We ran r2SCAN+rVV10 on a single Ir adatom on Al(110) (remark: the adatom is metastable, as it's lower once it enters or rearranges the surface) and found that its adatom–Al bond length (shortest) at the most stable site is 2.32 Å, its adsorption height at the most stable site, measured from the clean surface's topmost atom is 0.52 Å and its absolute Hirshfeld spin moment of the adatom at its most stable site is 0.00 μ_B.